Simulation summary

PBEsol gives the point defect Mn<sub>Co</sub> in ordered Ta<sub>0.5</sub>Nb<sub>0.5</sub>Co<sub>2</sub> in F-43m (substitution level 1/16) a density of states within about 0.4 eV of the Fermi level of 1.419 states/eV per atom, a spin polarisation near the Fermi level of -5.21 %, a net spin moment of the cell of 4.84 μB and a largest spin moment on one atom of 1.376 μB.
PBEsol predicts that the neutral point defect H<sub>i</sub> in cubic tungstia (32-atom simulation cell) (remark: doubtful) has a largest spin moment on one atom of 0.355 μB.
PBEsol gives a (100) film of Ti2BC (about 9 Å thick (on the ordered crystal's own axes), with Hf for the outermost Ti) a mean distance to the nearest neighbour of 2.016 Å, a height between the outermost atoms of 7.676 Å and a distance from a replaced site to the nearest atom of the rest of the film of 2.164 Å.
PBE+D3(BJ) gives a nanosheet of 4H-stannic sulfide in P6<sub>3</sub>mc (4-layer stack) (remark: doubtful) an electron affinity of 5.3 eV. Experimentally, SnS2 (P-3m1) has an electron affinity of 4.16 eV (single crystal, 300 K, slight surface contamination, possible band bending, XPS and IPES).
PBEsol predicts that the (100) facet of Hf<sub>4</sub>N<sub>3</sub> in I4/mmm (t<sub>film</sub> = 6.7 Å) has a density of states within about 0.2 eV of the Fermi level of 0.548 states/eV per atom.
r2SCAN predicts that the point defect Cl<sub>Te</sub> (next to 2 Mn and 2 Zn) in MnZn<sub>2</sub>Te<sub>3</sub> in Cm (substitution level 1/18) (remark: doubtful: it includes the strain energy of another functional's geometry) has a substitution energy of 0.6 eV.
PBE gives a (11-20)-oriented film of cadmium silicon diarsenide (roughly 8 angstroms thick, using the ordered phase's crystallographic axes, outermost arsenic atoms replaced by antimony) a calculated band gap of 0.3 eV.
r²SCAN+D3(BJ) gives WMoS4 in Cm a volume of 18 Å³ per atom.